A freestanding 1.02 nm thick membrane with (001) surface orientation, made of TiAl [#123] (5-atomic-layer film, symmetric Al termination, indexed in the four-atom cell setting) was studied in RPBE on rescaled r²SCAN geometries (remark: this method missed its lab check on elements' work functions), where its Φ equals 4.00 eV.
A freestanding 1.25-nm-diameter nanowire oriented along the [100] direction of NbAs [#109] (periodic Nb12As12 cell of 24 atoms, current parallel to the wire, at 300 K) was studied in PBEsol on rescaled r²SCAN geometries (remark: not checked against measurements; partly reconstructed from the ideal cut; functionals differ widely on its moments; its moments gain little, and may vanish with more k-points), where its conductance in the ballistic limit (Fermi energy shifted by -0.2 eV) equals 4.54 G₀, its conductance in the ballistic limit (Fermi energy shifted by -0.1 eV) equals 2.80 G₀, its conductance in the ballistic limit (Fermi energy shifted by +0.1 eV) equals 2.68 G₀ and its conductance in the ballistic limit (Fermi energy shifted by +0.2 eV) equals 2.75 G₀.
Within r²SCAN, H migration by the interstitial mechanism in Al [Fm-3m] (path: the lowest for long-range travel) is found to have an Em of 0.21 eV.
Within r²SCAN, an O atom (bonded to 1 In, 1 Ga and 2 Zn; 2.49 Å from the defect) at interstitial H (charge +1; as a hydroxyl; nearest metals Ga at 2.4 Å, Zn at 2.5 Å, Zn at 2.7 Å, Zn at 2.8 Å and Ga at 3.0 Å) in amorphous-phase InGaZnO4 (remark: not checked against measurements; a learned potential made the glass; without the cell's charged background, about 0.2 eV higher per unit of positive charge; with the core hole its sign may differ) is found to have an initial-state contribution to the O 1s binding energy shift from the average over O atoms in the defect-free film of -0.07 eV and an initial-state chemical shift of the O 1s XPS binding energy from the same atom's defect-free value of 0.06 eV.
A N interstitial defect in OsAl [#221] (ground-state configuration, N adjacent to 2 Al and 4 Os, N2 gas as the N reservoir) was studied in RPBE on rescaled r²SCAN geometries (remark: not checked against measurements), where its heat of solution without zero-point correction equals 1.56 eV and its heat of solution with the ZPE correction calculated in r2SCAN equals 1.59 eV.
A surface Ti atom (bonded to 5 O, and to Cl of the adsorbate; 0.8 Å below the adsorbate-free surface's top heavy atom) beside the adsorbed product of the step MoO2Cl2 → MoO2Cl* + Cl* on clean anatase TiO2(101) surface (at a coverage of 0.86/nm²) was studied in HSE06 ΔSCF on r²SCAN+rVV10 geometries (remark: its lab check passed, but had no case like this; its calibration, in a metal, may not carry over; the product may have lower forms; less sure for a transition metal in a compound), where its Ti 2p3/2 core ionization energy (relative to the vacuum level of the surface with no adsorbate, calibrated using one experimental peak) equals 463.46 eV.
A Mn interstitial defect in Ge (chemical potentials referenced to the elemental phases) was studied in rev-vdW-DF2 with HSE06 band edges (remark: an unsure finite-size correction; a lower state may be missing; not checked against measurements), where its defect formation enthalpy with the Fermi energy at midgap equals 2.25 eV and its preferred defect charge q with the electron chemical potential at mid-gap equals 1 e.
Within r²SCAN+rVV10, the etch step (*O)Si(OH)3 + HCOOH(g) → *OH + Si(OCHO)(OH)3(g) (HCOOH breaking the last Si-O back bond; once the site has reacted with 2 H2O) on OH-terminated amorphous SiO2 (4.1 OH nm⁻²) (surface Si with pre-reaction bonds to O of 1.61, 1.61, 1.63 and 1.65 Å, of which the 1.63 Å one breaks, lateral cell area 1.45 nm²) (remark: this method missed its lab check on barriers; a higher saddle may lie on the way; one patch of a glass that a learned potential made; one site of one small amorphous model; the surface is metastable, as it has a lower form) is found to have a reaction barrier measured from the adsorbed initial state of 1.64 eV, a TS energy relative to isolated reactants of 0.66 eV, a reverse barrier from the adsorbed products of 1.13 eV and an overall activation energy (maximum energy rise from any state to any later state, desorption included) of 1.75 eV.
An O-site vacancy in β-Ga2O3 (O site in a shell of 3 Ga, mean radius 1.91 Å, charge states +2 and +1 with net moments of 0 μB and 1 μB respectively, the +2 state being metastable) was studied in DD-r²SCAN (remark: one charge is never the lowest (negative U); one vibration describes it poorly; from an extrapolated curve; such values missed their lab check), where its Huang–Rhys factor on the q = +1 potential energy surface, starting from the q = +2 structure equals 86.
Within RPBE, an Al-site vacancy in Ni5Al3 [#65] (with lattice parameters ordered a < b) (remark: the same calculation in r2SCAN missed its lab check on diffusion in compounds) is found to have an effective defect formation energy in the stoichiometric compound at 300 °C of 1.33 eV.
Within ωB97M-V/SMD//B3LYP-D4, the aqueous oxidation of the Si-H bond of Si(SiH3)3-H (a cluster model of silicon) by H2O2 with HCl (1 mol dm⁻³ preassociated etchant, 3 further water molecules treated explicitly, oxidation in one elementary step) (remark: this method missed its lab check; probably too high, as this functional overestimates saddles with a long O-O bond) is found to have a Gibbs energy of the transition state relative to the separated reactants (Si-O forms, H-O forms, Si-H breaks, O-O breaks and H transfer, 25 °C) of 139.1 kJ/mol.
The band of the Si-N stretch of NH2 bonded to Si (mixed with the motion of the slab's own bonds; one mode per cell) at the reacting site after the step N-H* + Hf(NMe2)4 → N-Hf(NMe2)3* + HNMe2 on β-Si3N4(0001) with 6.0 NH2 and 6.0 NH per nm² (1.5 nm² cell) was studied in PBEsol (remark: not checked against measurements; the product may have lower forms), where its IR intensity per cell with the field normal to the surface equals 0.1 km/mol.
Within r²SCAN+rVV10, Sc-substituted GaN in the layered hexagonal phase, kept flat, with Sc at 20.8% cation-site occupancy (stress-free, Ga38Sc10N48 SQS supercell, one configuration) is found to have a cell volume per cation of 22.90 Å3 and a c/a of 1.350.
Within PBE0-D3(BJ)//ωB97X-D3(BJ), the gas-phase ligand exchange SiH2I2 + SiH2Cl2 → SiH2ClI + SiH2ClI (remark: not checked against measurements) is found to have a ΔH‡ (298 K, singlet path, vs. separated reactants) of 129.5 kJ mol⁻¹.
Within B2GP-PLYP-D3(BJ)//ωB97X-D3(BJ), gaseous SeH(SMe) (name: hydrido(methanethiolato)selenium) (remark: not checked against measurements) is found to have a vertical ionization energy of 9.12 eV, an IE_ad of 8.23 eV, an electron affinity E(optimized neutral) − E(optimized anion) of 0.65 eV and an anion vertical electron detachment energy (VEDE) of 1.89 eV.
The reaction La* + 3 F* + 3 HCl(g) → La vacancy + LaCl3(g) + 3 HF(g) at a top La atom (originally bonded to 9 F) on (0001)-oriented LaF3 surface (periodic surface cell, 1.33 nm² in area) was studied in HSE06-D3(BJ)//r²SCAN+rVV10 (remark: r2SCAN+rVV10 missed its lab check on which materials etch), where its overall ΔE per removed atom equals 5.82 eV.
Within PBE0-D3(BJ) on r²SCAN+rVV10 geometries, one NH3 molecule in amorphous H12Si108 (a-Si:H, 10 at.% H) (at the bottleneck of one cell, 12-membered Si ring, centered 2.25 Å from the nearest atom of the unperturbed glass, shortest contact H–H 1.79 Å) (remark: not checked against measurements; a learned potential made the glass; bonds of the glass change; for the intact gas, which may also react with the glass; another electronic state may be lower; a lower path may be missing) is found to have a permeation activation energy EP (maximum along the most favorable pathway through the glass, measured from the free gas) of 2.54 eV.
An Al atom (in C4H10Al; bonded to 2 C, and to 2 O of the surface) of reacted AlEt3 (split into C4H10Al (on O) and C2H5 (on Mo)) on Mo(110) surface with a 1/2 ML (2×1) oxygen overlayer in threefold sites (at a coverage of 0.89/nm²) was studied in PBEsol ΔSCF on r²SCAN+rVV10 geometries (remark: its lab check passed, but had no case like this; its calibration, in a metal, may not carry over; other products may be lower), where its Al 2p3/2 BE (vs. EF, one-point calibration to experiment) equals 72.96 eV.
Within r²SCAN, an O atom (bonded to 1 In, 1 Ga and 1 Zn; 2.64 Å from the defect) at interstitial H (charge -1; as a hydroxyl; nearest metals Ga at 2.2 Å, Zn at 2.2 Å, Ga at 2.5 Å, Zn at 2.6 Å and In at 3.1 Å) in In-Ga-Zn oxide (amorphous, 4:2:3 metal atomic ratio) (remark: such values missed their lab check; a learned potential made the glass; metals trap two of the electrons, and in HSE06 such forms are almost never as stable as charge +1; includes a lasting rearrangement of the glass) is found to have a ¹⁷O quadrupolar coupling constant C_Q of 4.45 MHz and an asymmetry ηQ of the quadrupole coupling tensor of 0.50.
A N antisite on the Al site in AlN (spin state with total moment 0 μB for defect charge 0 and 1 μB for defect charge -1, metastable form of the defect at charge -1) was studied in r²SCAN (remark: a lower electronic state was found; such values missed their lab check), where its relaxation energy in charge state 0, from the equilibrium geometry of charge state -1 equals 0.95 eV, its Huang–Rhys factor on the q = 0 potential energy surface, starting from the q = -1 structure equals 16, its effective vibrational energy ħΩ of the charge 0 state along the 0/-1 configuration coordinate equals 54 meV, its relaxation energy in charge state -1, from the equilibrium geometry of charge state 0 equals 2.22 eV, its Huang–Rhys factor on the q = -1 potential energy surface, starting from the q = 0 structure equals 51 and its effective vibrational energy ħΩ of the charge -1 state along the 0/-1 configuration coordinate equals 41 meV.
Cleavage on the (0001) plane of Al2O3 [R-3c] (corundum-type structure, cut between atomic planes 0.48 Å apart, with Al outermost on both sides) was studied in r²SCAN (remark: on a k-mesh that may miss the band edges), where its calculated energy gap Eg with the separation across the cleavage plane rigidly increased by 0.15 Å equals 7.02 eV, its calculated energy gap Eg with the separation across the cleavage plane rigidly increased by 0.3 Å equals 6.63 eV, its calculated energy gap Eg with the separation across the cleavage plane rigidly increased by 0.45 Å equals 6.04 eV, its calculated energy gap Eg with the separation across the cleavage plane rigidly increased by 0.54 Å equals 5.63 eV, its calculated energy gap Eg with the separation across the cleavage plane rigidly increased by 0.6 Å equals 5.34 eV and its calculated energy gap Eg with the separation across the cleavage plane rigidly increased by 0.8 Å equals 4.36 eV.
the reaction CoH(tmeda)Cl* + H* → Co(tmeda)Cl* + H2* on Al/Co-terminated CoAl(110) (tmeda: tetramethylethylenediamine) was studied in harmonic transition-state theory on optB88-vdW//rev-vdW-DF2 (remark: the same calculation in rev-vdW-DF2 missed its lab check on barriers), where its log10 of the reverse reaction rate per site in s⁻¹ at unit coverages and 300 °C equals 7.1.
the gas-phase dissociative electron attachment e⁻ + GaMe2(vinyl) → GaMe(vinyl)⁻ + CH3 was studied in CCSD(T)//ωB97X-D3(BJ) (remark: not checked against measurements), where its thermochemical threshold at 0 K equals 2.10 eV.
La2Sn5 [#65] (geometry optimized at the r²SCAN level, axis convention a < c < b) was studied in r²SCAN, where its (ρ₀λ)_a, constant mean free path equals 21.5 ×10⁻¹⁶ Ω m², its resistivity–mean free path product for transport along b, constant-λ approximation equals 43.0 ×10⁻¹⁶ Ω m², its ρ₀λ product along c (constant mean free path approximation) equals 23.9 ×10⁻¹⁶ Ω m² and its constant-mean-free-path ρλ (harmonic mean over the three principal axes) equals 26.9 ×10⁻¹⁶ Ω m².
An O atom (bonded to 2 In and 1 Ga; 3.19 Å from the defect) (the higher in shift of 2 such) at an O vacancy (charge 0; the missing O was bonded to 3 In and 1 Ga; nearest metals In at 1.9 Å, In at 2.2 Å, In at 2.5 Å, Ga at 3.1 Å and Ga at 3.5 Å) in amorphous oxide of In and Ga in the atomic ratio 3:1 was studied in r²SCAN (remark: not checked against measurements; a learned potential made the glass; it may ionize in a larger cell; includes a lasting rearrangement of the glass; with the core hole its sign may differ), where its initial-state contribution to the O 1s binding energy shift from the average over O atoms in the defect-free film equals -0.18 eV and its initial-state chemical shift of the O 1s XPS binding energy from the same atom's defect-free value equals -0.01 eV.
Within PBE0-D3(BJ)/SMD//B3LYP-D4, the aqueous cleavage of the Sb-O bond of Sb(OH)2-OSb(OH)2 (a cluster model of the native oxide of a III-V compound of Sb) by H2O2 (keeping its O-O bond) (3 further explicit waters, etchant at 1 mol/L, associative path) (remark: this method missed its lab check; no saddle was found, so a constrained structure stands in for it) is found to have a ΔG of TS2 vs. separated reactants (Sb–O cleavage, 25 °C) of 29.6 kJ mol⁻¹.
Within r²SCAN+rVV10, bis(dimethylamino)dimethylsilane adsorbed on bare TiSi2(001) in the C54 phase (1.57 nm² of surface per supercell) (remark: the slab has a lower form) is found to have a supercell dipole moment change due to adsorption, positive when the positive end points to the vacuum of 0.74 e Å, a work function change upon adsorption of -0.87 eV, a ZPE correction to the adsorption energy of 0.05 eV and a ΔS_ads (harmonic, 250 °C, 1 bar) of -219 J/(mol K).
Within PBE0-D3(BJ)//ωB97X-D3(BJ), the ionizing electron collision that splits a free PbH molecule to give H + Pb⁺ + 2e (remark: not checked against measurements) is found to have a thermochemical threshold at 0 K of 8.93 eV.
the reaction C2HF(g) → C2H(g) + F(g) (parent molecule: fluoroacetylene) was studied in PBE0-D3(BJ)//ωB97X-D3(BJ) (remark: not checked against measurements), where its BDE at 0 K equals 5.65 eV.
hexafluoroacetylacetone (enol) adsorbed on bare monoclinic WO3(001) (molecular adsorbate, areal density 0.92 nm⁻²) was studied in HSE06-D3//r²SCAN+rVV10 (remark: not checked against measurements), where its adsorption energy E_ads (negative = exothermic) equals -0.86 eV.
Within HSE06 (partly with r²SCAN force constants) + T-matrix and Boltzmann transport, an As substitutional on B in zinc-blende BP (1 × 10²⁰ cm⁻³ defects in the +1 charge state, 1 unpaired electron each, excluding scattering by free carriers) (remark: the same calculation in r2SCAN missed its lab check on dopants that give free carriers; leaves out scattering by the defect's spin or reorientation; from a small supercell, whose images affect the defect strongly) is found to have an average phonon-defect scattering rate at 1.5 THz of 0.29 ns⁻¹, an average phonon-defect scattering rate at 2 THz of 1.1 ns⁻¹, an average phonon-defect scattering rate at 3 THz of 15 ns⁻¹, an average phonon-defect scattering rate at 4 THz of 540 ns⁻¹, an average phonon-defect scattering rate at 6 THz of 77 ns⁻¹ and an average phonon-defect scattering rate at 8 THz of 110 ns⁻¹.
A pair made of a C-site vacancy and a Ge substitutional on Si in 4H-SiC (4H polytype, charge +1, spin 1/2, on the hexagonal site of Si and the quasi-cubic site of C, about Cs symmetry, nucleus: Si with 3 C at 1.85 to 1.90 Å, with the most spin, mean of 2 alike) was studied in HSE06 (remark: the isotropic part lacks core polarization), where its ²⁹Si a_iso equals -126 MHz and its ²⁹Si anisotropic hyperfine parameter b (with A∥ = a + 2b) equals -17.7 MHz.